hexagonal B2 Ca1 Pt6 [P6/mmm] / optB86b-vdW / formation energy per atom -0.54 eV/atom
rhombohedral As2 Cu3 K3 [R-3m] / DFT-PBEsol / formation energy per atom -0.27 eV/atom
monoclinic As1 Ga3 In1 N3 [Cm] / MS-B86bl (remark: doubtful: it includes the strain energy of another functional's geometry) / formation energy per atom 0.08 eV/atom
orthorhombic Ge1 Mo1 Si3 W1 [Amm2] / PET-MAD-S 1.6 (machine-learned potential) / formation energy per atom -0.27 eV/atom
cubic Bi1 In4 Pd4 Sb3 [P-43m] / revTPSS (remark: doubtful: it includes the strain energy of another functional's geometry) / formation energy per atom -0.32 eV/atom
orthorhombic ordered ScAs0.25Sb0.75 [Cmmm] / AM05 / formation energy per atom -1.03 eV/atom
tetragonal Pt2 Ta1 [I4/mmm] / DFT-PBEsol / formation energy per atom -0.75 eV/atom
orthorhombic In1 Lu1 O3 [Imma] / DFT (r2SCAN) / formation energy per atom -2.72 eV/atom
orthorhombic Ga2 In1 Sr1 Zn1 [Imm2] / PET-OMAD-S (machine-learned potential) / formation energy per atom -0.38 eV/atom
tetragonal N1 S3 Y4 [I4/mmm] / DFT (r2SCAN) / formation energy per atom -2.12 eV/atom
rhombohedral Au1 Ca1 Ga1 Sr1 [R3m] / DFT-PBEsol / formation energy per atom -0.53 eV/atom
tetragonal Al2 Ta1 Ti4 W3 [P4mm] / MACE-MPA-0 (machine-learned potential) / formation energy per atom -0.18 eV/atom
orthorhombic Al1 K1 S2 [Ama2] / DFT (LDA) / formation energy per atom -1.38 eV/atom
cubic As1 Rh1 Se1 [P213] / DFT-PBEsol / formation energy per atom -0.62 eV/atom
orthorhombic Ag3 Pt5 [Amm2] / PET-OMAD-S (machine-learned potential) / formation energy per atom 0.07 eV/atom
CrVO4-type InPO4 [Cmcm] / r²SCAN+D3(BJ) (remark: doubtful: it relaxed to a cell whose proportions differ from the given one's by over 8%) / formation energy per atom -2.23 eV/atom